rVV10 gives ordered Sb2S1.5Te1.5 (space group C2/m) a cell volume per atom of 30.4 Å³/atom.